First-principles data

DFT (PBEsol) run on H-terminated Si(100)-(2×1) (one H per dimer atom), band of the Hf-N stretch of N bonded to two C and Hf (mixed with the rock of CH3 bonded to N; 2 modes per cell) at the reacting site after the step Si-H* + HfCp(NMe2)3 → Si-Hf(C5H5)(NMe2)2* + HNMe2, cell area 1.2 nm² (remark: the product may have lower forms) finished: intensity-weighted ⟨ν̃_harm⟩ = 520 cm-1